Computed values

Crystal	Case	Theory	Remark	Transition level above valence band of Si (0/-1) [eV]
B_Si associated with H near the interface between SiO2 and Si(001), model 3	7.7 Å into the Si from interface 1	TASK	one site in one model; one charge is only metastable; the same calculation in HSE06 missed its lab check	1.12